Computed values

PtMg3 [Pm-3m] | r²SCAN (remark: doubtful: two programs disagree under PBEsol) | refractive index at 193 nm: 0.729
epsilon-Fe3C | GGA-PBEsol | refractive index at 193 nm: 1.514
YSe2 [Immm, orthorhombic] | WC | refractive index at 193 nm: 1.710 | extinction coefficient κ (λ = 193 nm): 2.216
ordered Ta0.5Nb0.5Zn2Tl [P4/mmm, tetragonal], (1,1) superlattice | GGA-PBEsol | refractive index at 193 nm: 1.050 | extinction coefficient κ (λ = 193 nm): 3.129
BiLuYO2 [Cmme, orthorhombic], (2,2) superlattice | r²SCAN | refractive index at 193 nm: 1.393 | extinction coefficient κ (λ = 193 nm): 1.522
Pd4Si [Cmmm, orthorhombic] | r²SCAN (remark: doubtful: two programs disagree under PBEsol) | refractive index at 193 nm: 1.222
SnPb3SeSTe2 [Pm, monoclinic], (2,2) superlattice | HSE | refractive index at 193 nm: 1.079 | extinction coefficient κ (λ = 193 nm): 1.628